Simulation summary

Q: What does DFT-r2SCAN give for a Si vacancy near the interface of a HfO₂/SiO₂ stack on Si(001) (4.4 Å inside the Si from Si/SiO₂ interface 1 (top (001) face of Si), site with 4 bonds to Si) (remark: one site in one model; shallow levels aren't counted; the defect moves or rebonds away from this site; a nearby site is lower; a lower state of another sort isn't counted; a broken-symmetry spin state)?
A: The stable charge with the Fermi level at the VBM of Si is 2 e and the stable charge with the Fermi level at the CBM of Si is -2 e.